Calculated properties

r2SCAN+rVV10 shifted to the HSE06 gap predicts that CsK2Au3As2 (R-3m) has a calculated absorption edge offset above E_g of 0.04 eV, a direct absorption edge (α = 10 μm⁻¹) of 2.12 eV, an optical absorption coefficient for vertical transitions at a wavelength of 589 nm of 9.6 per μm and a photovoltaic efficiency limit of a 0.5 μm film from direct optical transitions of 30.6 %.